Simulation summary

| Crystal | Case | Theory | Remark | Result |
|---|---|---|---|---|
| amorphous In-Ga-Zn-O (In:Ga:Zn = 5:1:3) | In atom (bonded to 5 O; 3.12 Å from the defect) at interstitial H (charge -1; as a hydroxyl; nearest metals Ga at 2.4 Å, Ga at 2.5 Å, In at 2.6 Å, Zn at 3.0 Å and In at 3.1 Å) | HSE06 on r²SCAN geometries | such values missed their lab check, which had only other elements; a learned potential made the glass; it may ionize in a larger cell; metals trap two of the electrons, and in HSE06 such forms are almost never as stable as charge +1; includes a lasting rearrangement of the glass | quadrupole coupling constant C_Q of ¹¹⁵In -243 MHz |
| InGaZnO₄ in the amorphous phase | In atom (bonded to 7 O; to 6 O without the defect; 2.65 Å from the defect) at interstitial H (charge -1; as a hydroxyl; nearest metals Zn at 2.5 Å, Zn at 2.6 Å, In at 2.6 Å, In at 2.8 Å and Ga at 2.9 Å) | HSE06 on r²SCAN geometries | such values missed their lab check, which had only other elements; a learned potential made the glass; metals trap two of the electrons, and in HSE06 such forms are almost never as stable as charge +1; includes a lasting rearrangement of the glass | quadrupole coupling constant C_Q of ¹¹⁵In 107 MHz |
| amorphous indium-zinc oxide (2:1 In:Zn) | In atom (bonded to 4 O; to 5 O without the defect; 2.13 Å from the defect) at an O vacancy (charge 0; the missing O was bonded to 3 In; nearest metals In at 1.4 Å, In at 2.1 Å, In at 2.4 Å, In at 3.3 Å and In at 3.3 Å) | DFT-r2SCAN | such values missed their lab check, which had only other elements; a learned potential made the glass; the sign means little, as η is near 1 | quadrupole coupling constant C_Q of ¹¹⁵In -135 MHz; asymmetry parameter η of the electric field gradient tensor 0.98 |
| amorphous In-Ga-Zn-O (In:Ga:Zn = 4:2:3) | In atom (bonded to 5 O; 3.49 Å from the defect) at interstitial H (charge -1; as a hydroxyl; nearest metals Zn at 2.5 Å, In at 2.5 Å, In at 2.5 Å, In at 2.7 Å and Zn at 2.9 Å) | DFT-r2SCAN | such values missed their lab check, which had only other elements; a learned potential made the glass; it may ionize in a larger cell; metals trap two of the electrons, and in HSE06 such forms are almost never as stable as charge +1 | quadrupole coupling constant C_Q of ¹¹⁵In -240 MHz; asymmetry parameter η of the electric field gradient tensor 0.60 |
| amorphous In-Ga-Zn oxide (In:Ga:Zn = 1:1:2) | In atom (bonded to 5 O at 2.06 to 2.22 Å), defect-free, quenched sample 4 | HSE06 on r²SCAN geometries | such values missed their lab check, which had only other elements; a learned potential made the glass | quadrupole coupling constant C_Q of ¹¹⁵In -282 MHz |
| amorphous indium-gallium oxide (1:1 In:Ga) | In atom (bonded to 5 O; 3.89 Å from the defect) at an O vacancy holding one H (charge +1; as H on metal; the missing O was bonded to 3 In; nearest metals In at 2.0 Å, In at 2.2 Å, In at 2.5 Å, Ga at 3.4 Å and In at 3.4 Å) | HSE06 on r²SCAN geometries | such values missed their lab check, which had only other elements; a learned potential made the glass | quadrupole coupling constant C_Q of ¹¹⁵In 236 MHz |
| amorphous In-Ga-Zn-O (In:Ga:Zn = 2:1:2) | In atom (bonded to 5 O; 3.66 Å from the defect) at an O vacancy (charge 0; the missing O was bonded to 1 In, 1 Ga and 1 Zn; nearest metals Ga at 1.6 Å, Zn at 1.6 Å, In at 2.0 Å, In at 3.5 Å and Ga at 3.6 Å) | HSE06 on r²SCAN geometries | such values missed their lab check, which had only other elements; a learned potential made the glass | quadrupole coupling constant C_Q of ¹¹⁵In -228 MHz |
| amorphous In-Ga-Zn-O (In:Ga:Zn = 1:2:1) | In atom (bonded to 6 O; 3.45 Å from the defect) at interstitial H (charge -1; as H on metal; nearest metals Ga at 1.6 Å, Zn at 2.1 Å, Ga at 2.7 Å, Ga at 3.1 Å and Ga at 3.2 Å) | LAK on r²SCAN geometries | such values missed their lab check, which had only other elements; a learned potential made the glass; usually not the lowest form at this charge; includes a lasting rearrangement of the glass | quadrupole coupling constant C_Q of ¹¹⁵In 244 MHz |
| amorphous In-Ga-Zn oxide (In:Ga:Zn = 4:1:1) | In atom (bonded to 5 O and 1 H; to 5 O without the defect; 2.40 Å from the defect) at interstitial H (charge -1; as H on metal; nearest metals In at 1.8 Å, In at 2.0 Å, In at 2.4 Å, In at 3.2 Å and In at 3.6 Å) | LAK on r²SCAN geometries | such values missed their lab check, which had only other elements; a learned potential made the glass; the structure isn't a minimum in HSE06; usually not the lowest form at this charge; includes a lasting rearrangement of the glass | quadrupole coupling constant C_Q of ¹¹⁵In -232 MHz |
| amorphous In-Ga-Zn-O (In:Ga:Zn = 10:1:1) | In atom (bonded to 6 O; 3.71 Å from the defect) at an O vacancy (charge +2; the missing O was bonded to 3 In; nearest metals In at 2.1 Å, In at 2.3 Å, In at 2.5 Å, In at 2.9 Å and In at 3.4 Å) | DFT-r2SCAN | such values missed their lab check, which had only other elements; a learned potential made the glass | quadrupole coupling constant C_Q of ¹¹⁵In 136 MHz; asymmetry parameter η of the electric field gradient tensor 0.50 |
| amorphous indium-gallium oxide (3:1 In:Ga) | In atom (neighbours O at 2.05, 2.15, 2.19, 2.19, 2.35 and 2.64 Å; nearest metal Ga at 3.04 Å; 3.16 Å from the defect) at interstitial H (charge +1; as a hydroxyl; nearest metals In at 2.5 Å, In at 2.7 Å, In at 2.7 Å, Ga at 2.8 Å and Ga at 2.9 Å) | HSE06 on r²SCAN geometries | such values missed their lab check, which had only other elements; a learned potential made the glass; includes a lasting rearrangement of the glass | quadrupole coupling constant C_Q of ¹¹⁵In 348 MHz; asymmetry parameter η of the electric field gradient tensor 0.71 |
| amorphous indium-zinc oxide (1:1 In:Zn) | In atom (bonded to 6 O; 3.91 Å from the defect) at an O vacancy holding two H (charge 0; as two H on metals; the missing O was bonded to 4 In; nearest metals In at 2.1 Å, In at 2.2 Å, In at 2.2 Å, In at 2.3 Å and Zn at 3.5 Å) | HSE06 on r²SCAN geometries | such values missed their lab check, which had only other elements; a learned potential made the glass | quadrupole coupling constant C_Q of ¹¹⁵In 211 MHz |
| In₂O₃ in the amorphous phase | In atom (bonded to 6 O at 2.10 to 2.31 Å), defect-free quenched configuration #4 | LAK on r²SCAN geometries | such values missed their lab check, which had only other elements; a learned potential made the glass | quadrupole coupling constant C_Q of ¹¹⁵In 168 MHz |
| amorphous In-Ga-Zn oxide (In:Ga:Zn = 5:1:6) | In atom (bonded to 4 O at 1.98 to 2.22 Å), defect-free, quenched sample 3 | r²SCAN with semicore states | such values missed their lab check, which had only other elements; a learned potential made the glass | quadrupole coupling constant C_Q of ¹¹⁵In -495 MHz |
| amorphous In-Ga-Zn oxide (In:Ga:Zn = 3:1:2) | In atom (bonded to 5 O; to 6 O without the defect; 2.47 Å from the defect) at an O vacancy holding one H (charge +1; as H on metal; the missing O was bonded to 3 In and 1 Zn; nearest metals Zn at 2.0 Å, In at 2.2 Å, In at 2.5 Å, In at 2.5 Å and In at 3.6 Å) | DFT-r2SCAN | such values missed their lab check, which had only other elements; a learned potential made the glass | quadrupole coupling constant C_Q of ¹¹⁵In -162 MHz; asymmetry parameter η of the electric field gradient tensor 0.69 |
| amorphous In-Ga-Zn-O (In:Ga:Zn = 2:2:1) | In atom (bonded to 6 O at 2.06 to 2.64 Å), defect-free quenched configuration #6 | HSE06 on r²SCAN geometries | such values missed their lab check, which had only other elements; a learned potential made the glass | quadrupole coupling constant C_Q of ¹¹⁵In -158 MHz |
| amorphous indium-gallium oxide (2:1 In:Ga) | In atom (bonded to 5 O at 2.06 to 2.26 Å), defect-free quenched configuration #2 | r²SCAN with semicore states | such values missed their lab check, which had only other elements; a learned potential made the glass; the sign means little, as η is near 1 | quadrupole coupling constant C_Q of ¹¹⁵In 317 MHz |
| amorphous In-Ga-Zn-O (In:Ga:Zn = 3:1:1) | In atom (bonded to 5 O; to 6 O without the defect; 2.64 Å from the defect) at an O vacancy (charge +2; the missing O was bonded to 3 In; nearest metals In at 2.6 Å, In at 2.6 Å, In at 2.7 Å, In at 3.1 Å and In at 3.5 Å) | HSE06 on r²SCAN geometries | such values missed their lab check, which had only other elements; a learned potential made the glass | quadrupole coupling constant C_Q of ¹¹⁵In -258 MHz |
| amorphous indium-zinc oxide (1:3 In:Zn) | In atom (with a share of the trapped electrons; neighbours O at 2.13, 2.25, 2.25 and 2.27 Å; nearest metal Zn at 2.70 Å; 4.24 Å from the defect) at interstitial H (charge -1; as a hydroxyl; nearest metals Zn at 2.2 Å, Zn at 2.3 Å, In at 2.5 Å, In at 2.6 Å and In at 2.6 Å) | HSE06 on r²SCAN geometries | such values missed their lab check, which had only other elements; a learned potential made the glass; it may ionize in a larger cell; metals trap two of the electrons, and in HSE06 such forms are almost never as stable as charge +1; includes a lasting rearrangement of the glass; the sign means little, as η is near 1 | quadrupole coupling constant C_Q of ¹¹⁵In -269 MHz; asymmetry parameter η of the electric field gradient tensor 0.91 |
| amorphous In-Ga-Zn-O (In:Ga:Zn = 2:1:1) | In atom (bonded to 6 O at 2.07 to 2.63 Å), defect-free quenched configuration #5 | LAK on r²SCAN geometries | such values missed their lab check, which had only other elements; a learned potential made the glass | quadrupole coupling constant C_Q of ¹¹⁵In -226 MHz |